First-principles data

gaseous Mo(OMe)⁻, anion of: methoxomolybdenum by ωB97M-V//ωB97X-D3(BJ) => spin multiplicity of the ground state 5
rutile-type TiO2–SiO2 superlattice with (100) interfaces, alternating 1 and 3 cation planes, relaxed to zero stress, space group P2/m, ideal rutile axes, single-domain response at constant strain and 0 K by LDA (remark: the same calculation in r2SCAN+rVV10 missed its lab check; undoped rutile TiO2 comes out much too soft) => dielectric constant perpendicular to the layers from a finite difference between ±1 MV/cm 15.3, out-of-plane ΔP at E = 1 MV/cm 1.27 μC/cm², stored energy density at an out-of-plane field of 1 MV/cm 0.64 J/cm³
CH3CH(CH2)CH3 ligand detachment from Rh(CH3CH(CH2)CH3)(PF3)2* to give Rh(PF3)2* and CH3CH(CH2)CH3* on the Al/Rh termination of RhAl(110) by optB88-vdW//rev-vdW-DF2 (remark: the same calculation in rev-vdW-DF2 missed its lab check) => energy barrier for the surface reaction from the adsorbed initial state 0.53 eV
N2H4 adsorbed on Ru(0001) precovered with 1.3 (Cp) per nm², 1.59 nm² cell by RPBE//rev-vdW-DF2 (remark: the same calculation in rev-vdW-DF2 missed its lab check on clean surfaces) => E_ads (negative if bound) -0.53 eV
hexagonal 2H-MoSe2 (P63/mmc) with Mo sites 2% occupied by Nb (3.2×10²⁰ dopants/cm³), ordered uncharged dopants in a bulk layered crystal, r2SCAN+rVV10-optimized lattice of the undoped material, spin-orbit effects ignored by TASK on r2SCAN+rVV10 geometries (remark: the same calculation in HSE06 missed its lab check) => hole optical effective mass along c from the rigid bands of the pristine host at equal carrier density 1.13 mₑ, optical effective mass in the plane normal to c of the pure host with the Fermi level rigidly shifted to give the same hole density 0.826 mₑ
germanium (100)-(2×1) surface passivated with one OH and one H per dimer, OH groups in a line on one side of the dimer row, reaction O-H* + BCl3 → O-BCl2* + HCl (first ligand exchange), A = 1.28 nm² per surface cell by RPBE//r2SCAN+rVV10 (remark: r2SCAN+rVV10 missed its lab check on barriers) => transition-state energy relative to the adsorbed state 0.96 eV, apparent activation energy (TS relative to the separated reactants) 0.71 eV, reverse barrier height with respect to the products in their adsorbed state 0.63 eV
α-cristobalite SiO2(101) with 4.9 single silanols per nm², Hf atom (in Cl3H3HfO4Ta; bonded to 2 O and 3 Cl, and to O of the surface) of the adsorbed product of the step Ta-O-H* + HfCl4 → Ta-O-HfCl3* + HCl (earlier: TaCl5 binds at O-H and loses Cl as HCl, then H2O replaces the grafted group's Cl with OH, releasing HCl (four times)), coverage 0.61 per nm² by r2SCAN ΔSCF on r2SCAN+rVV10 geometries (remark: its lab check passed, but had no case like this; its calibration, in a metal, may not carry over; the product may have lower forms; less sure for a transition metal in a compound) => Hf 4f7/2 BE (vs. E_vac of the adsorbate-free surface, one-point calibration to experiment) 22.89 eV
amorphous InGaZnO4 (cooled at 3 K/ps), O atom (bonded to 2 In and 2 Zn; 3.23 Å from the defect) at an O vacancy (charge +2; the missing O was bonded to 2 In and 1 Zn; nearest metals In at 2.2 Å, Zn at 2.5 Å, Ga at 2.9 Å, In at 3.4 Å and Zn at 3.5 Å) by r2SCAN (remark: such values missed their lab check; a learned potential made the glass) => ¹⁷O quadrupole coupling C_Q (eQV_zz/h) -2.88 MHz, asymmetry parameter η of the electric field gradient tensor 0.78
perovskite SrTiO3 with 1 Zn and 2 Ta both substituting for Ti per 4 formula units, zero-stress geometry in P1, lowest-energy atomic arrangement found, axes chosen so that apc ≤ bpc ≤ cpc by PBEsol on r2SCAN+rVV10 geometries (remark: not checked against measurements) => mean Ti Born charge Z* parallel to a 6.91 e, bb component of the Born effective charge tensor averaged over Ti sites 6.81 e, avg. Ti Born effective charge (BEC, cc component) 6.99 e, mean Zn Born charge Z* parallel to a 2.84 e, bb component of the Born effective charge tensor averaged over Zn sites 2.87 e, avg. Zn Born effective charge (BEC, cc component) 2.84 e
beta-Si3N4 (P63/m), germanium–hydrogen defect pair (Ge_Si–H_i), q = 0, S = 1/2, approximate Cs symmetry by PBEsol on HSE06 geometries (remark: this charge is never the stable one) => total spin population on the Ge atoms 0.47 electrons, total spin population on the H atoms 0.00 electrons, total spin population on the N atoms 0.49 electrons, total spin population on the Si atoms 0.04 electrons
clean TiN(100), C atom (bonded to 4 C) of intact adsorbed tBuCOOH, surface coverage 0.86 nm⁻² by r2SCAN+rVV10 (remark: at best metastable, as a reacted form is lower) => shortest C–C bond length 1.53 Å, d_max(C–C) 1.55 Å, height relative to the topmost heavy atom of the surface before adsorption 2.9 Å
gaseous TaCl4(OMe) by PBE0-D3(BJ) => shortest Ta-Cl distance, centre to ligand 2.277 Å, longest Ta–Cl coordination distance at the Ta center 2.334 Å, Ta-O bond distance, center to ligand 1.842 Å, IAO atomic charge at the Ta center 1.41 e, QTAIM charge on the central Ta 2.69 e
manganese at the coincidence-lattice interface of copper (111) with the (0001) face of β-phase Si3N4, minimum-energy interstitial site, 1 solute atom/0.50 nm², supercell matching 9:1 surface cells, rotation θ = 0°, ε(Si3N4) = -0.3%, -0.3% by r2SCAN (remark: not checked against measurements; an idealized interface, with no sites tried inside the Si3N4) => segregation energy from substitutional solution in bulk copper (negative when the solute is bound) 0.49 eV
non-crystalline TiO2 with 4.1 surface OH groups per square nanometer, bis(ethylcyclopentadienyl)ruthenium adsorbed on a full inhibitor layer of aniline (bound by aniline + OH* → C6H6N* + H2O; 2.7 per nm²), less one molecule per cell,, A = 1.46 nm² per cell by r2SCAN+rVV10 (remark: one patch of a glass that a learned potential made) => closest C···Ti contact, C of the molecule to Ti of the surface 3.26 Å, height of the precursor Ru atom above the topmost heavy atom of the undisturbed layer -1.0 Å, q_Bader of the adsorbed molecule 0.00 e
gaseous CoH(CH2CHCH2)(SiH3)(CO)2 by ωB97X-D3(BJ) => permanent dipole moment 2.62 D
Ti at the Σ5 (001) twist grain boundary in bcc Mo, substituting on the most open Mo site, one solute atom per 0.99 nm² by r2SCAN (remark: this method missed its lab check) => segregation energy from substitutional solution in bulk molybdenum (negative when the solute is bound) 0.11 eV
reaction Ni(iPr-dad)2* → Ni(iPr-dad)* + iPr-dad* on Ni-terminated δ-Ni2Si(100) (axes b < a < c), iPr-dad: 1,4-diisopropyl-1,4-diazabutadiene by harmonic transition-state theory on RPBE//rev-vdW-DF2 => log10 of the reverse rate constant in s⁻¹ at 300 °C, per site at unit coverages -12.3, log₁₀ of the surface reaction probability per collision from the gas phase at 300 °C -21.5
Rh(110) with one top-layer Rh atom replaced by W by RPBE on rescaled rev-vdW-DF2 geometries (remark: the same calculation in rev-vdW-DF2 missed its lab check on pure metals) => energy to replace one rhodium atom with tungsten using the elemental solids as reservoirs -0.32 eV, energy of segregation from the corresponding site 5.2 Å deep to this site (negative if favorable) 0.76 eV
4H-SiC (P63mc), Cr on Si's site, 4H polytype, charge -1, spin 3/2, on the quasi-cubic site of Si, about Cs symmetry, nucleus: Si with 4 C at 1.85 to 1.91 Å, 3.12 Å from the atom with the most spin, mean of 2 alike by DD-PBE0 on HSE06 geometries (remark: the isotropic part lacks core polarization) => A_iso(²⁹Si) -10.2 MHz, ²⁹Si anisotropic HFCC A_aniso (A∥ = A_iso + 2A_aniso) -0.69 MHz
an isolated pair of neutral He and Sr atoms, lowest electronic state found, spin-unrestricted by scalar-relativistic r2SCAN => S² expectation value at an internuclear distance of 0.7 Å 0.00, S² expectation value at an internuclear distance of 0.8 Å 0.00, S² expectation value at an internuclear distance of 0.9 Å 0.00, S² expectation value at an internuclear distance of 1 Å 0.00, S² expectation value at an internuclear distance of 1.1 Å 0.00, S² expectation value at an internuclear distance of 1.2 Å 0.00
amorphous indium-zinc oxide (2:1 In:Zn), In atom (bonded to 5 O; to 6 O without the defect; 3.55 Å from the defect) at interstitial H (charge +1; as a hydroxyl; nearest metals In at 2.4 Å, In at 2.7 Å, In at 2.8 Å, In at 2.9 Å and In at 3.3 Å) by r2SCAN (remark: such values missed their lab check, which had only other elements; a learned potential made the glass) => ¹¹⁵In quadrupole coupling C_Q (eQV_zz/h) -222 MHz, asymmetry parameter η of the electric field gradient tensor 0.70
monoclinic Ga2O3, beryllium incorporated on the gallium sublattice, Wyckoff position 4i, 4-fold coordinated by O, average bond length 1.85 Å by DD-RSH-CAM => shortest Be–O bond length, q = 0 1.61 Å, Be off-site displacement, q = 0 0.27 Å, shortest Be–O bond length, q = -1 1.65 Å, Be off-site displacement, q = -1 0.08 Å
a regular Si-N bond near the interface of nitrided SiO2 on 4H-SiC(11-20), 0.8 Å into the 4H-SiC from interface 1, total charge 0, reaction: among the atoms of Si-N + HF, a step that breaks F-H and forms Si-F and N-H by r2SCAN (remark: one path at one site in one model; a more direct path may be much lower; not checked against measurements) => ETS − EIS 1.55 eV, reverse reaction barrier 1.10 eV
adsorbed SF6 on clean InP(110), intact molecule, surface coverage 0.68 nm^-2 by ωB97M-V//r2SCAN+rVV10 (remark: the same calculation in r2SCAN+rVV10 missed its lab check; at best metastable, as a reacted form is lower in r2SCAN+rVV10) => adsorption energy E_ads (negative = exothermic) -0.32 eV